Calculated properties

| Crystal | Space group | System | Theory | Remark | Calculated band-gap energy [eV] |
|---|---|---|---|---|---|
| GeSi2 | I-4m2, tetragonal | ε_biax = +0.5% in the (001) plane | DFT-HSE06 | - | 1.04 |
| MoSe2Te2Ti | - | sheet, using the WMoSe2Te2 cell parameters | HSE03 | - | 0.00 |
| S2V | - | sheet, isotropic in-plane strain of +1.2% | DFT-r2SCAN | - | 0.00 |
| ordered Sn0.25Si0.25Ge0.5 | P3m1, trigonal | ε_biax = +1.5% in the (0001) plane | DFT-HSE06 | doubtful: the step to a band edge, which was taken from another method's bands, may not hold here | 0.00 |